Crystal; Symmetry; Functional; p-type Fermi surface complexity factor calculated with the HSE06 hybrid functional; Smallest eigenvalue of the HSE06 hole effective mass tensor [mₑ]; HSE06-calculated hole mass m_h along the highest-mass direction [mₑ]; HSE06 minimum direct VB1–VB2 splitting near the VBM [eV]; Assured N_v*K* for holes (HSE06); Assured DOS mass m_d* for holes from HSE06 [mₑ]
Ag₂BeSnS₄; I4̄2m; DFT-HSE06; 2.6; 0.77; 1.04; 0.01; 2.5; 1.70
Sr2AuSb; Fm-3m; DFT-HSE06; 11.7; 0.16; 0.16; 1.10; 11.7; 0.82
CuMg₂InSe₄; Cm; DFT-HSE06; 2.7; 0.31; 14.59; 0.06; 2.3; 1.33
AgCu₃In₄Se₈; P1; DFT-HSE06; 1.5; 0.65; 0.75; 0.01; 1.5; 0.93